Ta3Mn in P4/mmm was studied in r2SCAN, where its nearest-neighbour bond length d(Ta–Mn) equals 2.67 Å and its nearest-neighbour spacing d(Ta–Ta) equals 2.85 Å.
cubic francium potassium antimonide FrK2Sb in No. 225 was studied in r2SCAN+rVV10, where its nearest-neighbour bond length d(Fr–K) equals 3.74 Å and its nearest-neighbour bond length d(K–Sb) equals 3.74 Å.
Zr3Fe2In3 in P-62m was studied in r2SCAN, where its nearest-neighbour bond length d(Zr–Fe) equals 2.76 Å and its nearest-neighbour bond length d(Fe–In) equals 2.86 Å.
Within r2SCAN, orthorhombic BaRhGa2 intermetallic in No. 59 is found to have a nearest-neighbour bond length d(Rh–Ga) of 2.54 Å and a nearest-neighbour bond length d(Ba–Ga) of 3.45 Å.
C5H8N4O3 in P21 was studied in r2SCAN+rVV10, where its nearest-neighbour bond length d(H–N) equals 1.01 Å, its nearest-neighbour bond length d(C–H) equals 1.08 Å, its nearest-neighbour bond length d(O–N) equals 1.24 Å and its nearest-neighbour bond length d(C–N) equals 1.34 Å.
monoclinic C11H14BrKN4O2Pt in No. 12 was studied in r2SCAN+rVV10, where its nearest-neighbour bond length d(C–H) equals 1.08 Å, its nearest-neighbour bond length d(C–N) equals 1.35 Å, its nearest-neighbour bond length d(C–O) equals 1.39 Å, its nearest-neighbour bond length d(Pt–C) equals 1.93 Å, its nearest-neighbour bond length d(H–Br) equals 2.62 Å and its nearest-neighbour bond length d(K–O) equals 2.73 Å.
cubic YHfAl4 intermetallic in No. 216 was studied in r2SCAN, where its nearest-neighbour spacing d(Al–Al) equals 2.69 Å, its nearest-neighbour bond length d(Hf–Al) equals 3.17 Å and its nearest-neighbour bond length d(Y–Al) equals 3.17 Å.
CoSn4 in I41/acd was studied in r2SCAN, where its nearest-neighbour bond length d(Co–Sn) equals 2.67 Å.